Calculated properties

Within transition-state theory with Eckart tunneling on ωB97M-V//ωB97X-D3(BJ), the gas-phase reaction Hf(CH3)2Cp2 + SiH(NH2)3 → HfH(CH3)2Cp + Si(NH2)3(cyclo[CHCHCHCHCH]) (second reactant: a molecular model of a hydride on nitride; surface modeled: silicon nitride) (remark: not checked against measurements; another of the model's groups binds in the highest saddle, which may lie too low) is found to have a log10 of the ratio of reaction rate to collision rate at 100 °C in the high-pressure limit of -27.7, a log10 of the ratio of reaction rate to collision rate at 200 °C in the high-pressure limit of -23.4, a log10 of the ratio of reaction rate to collision rate at 300 °C in the high-pressure limit of -20.6 and a log10 of the ratio of reaction rate to collision rate at 400 °C in the high-pressure limit of -18.6.